* reaction Ru(CH2CHCH2)2(cod)* → Ru(CH2CHCH2)(CH2CCH2)(cod)* + H* on Ru(0001) precovered with 7.5 NH per nm², 1.59 nm² cell, cod: 1,5-cyclooctadiene: harmonic transition-state theory on rev-vdW-DF2 (remark: this method missed its lab check on clean surfaces' barriers; the layer has a lower arrangement that the search missed; may be too fast, as any rise to the separated fragments isn't counted) log10 k_fwd (s⁻¹) at 200 °C 8.2, log10 k_fwd (s⁻¹) at 300 °C 9.0, log10 k_fwd (s⁻¹) at 400 °C 9.6